Computed values

Within ωB97X-D3(BJ), gaseous ScCl3(NMe3) (name: trichloro(trimethylamine)scandium) is found to have a Hirshfeld charge on Sc of 0.46 e, a Hirshfeld charge on each Cl atom of -0.27 e and a Hirshfeld partial charge on NMe3 of 0.35 e.
Within ωB97X-D3(BJ), gaseous ScCl3(PMe3)⁺ (doublet, cation of: trichloro(trimethylphosphine)scandium) is found to have a Hirshfeld charge on Sc of 0.67 e, a Hirshfeld charge on each Cl atom of -0.17 e, a Hirshfeld group charge on the Me3P ligand of 0.86 e, a Hirshfeld spin on Sc of 0.07, a per-atom Cl Hirshfeld spin population of 0.06 and a Hirshfeld spin on the P(CH3)3 fragment of 0.75.